Calculated properties

compound & case & functional & remark & isotropic ⁹¹Zr hyperfine coupling a [MHz] \\
\hline
monoclinic zirconium(IV) oxide & interstitial hydrogen adjacent to lanthanum at the zirconium position, charge -1, spin 1/2, about C1 symmetry, nucleus: Zr with 7 O at 2.09 to 2.27 Å, 3.32 Å from the atom with the most spin & DD-PBE0 on HSE06 geometries & hardly checked against measurements for such a metal; this charge is never the stable one; much of the isotropic part may be the PAW potential's error; the isotropic part is numerically unsure by about 3 MHz; the orbital term is left out, and may be large; the isotropic part lacks core polarization & 24.5 \\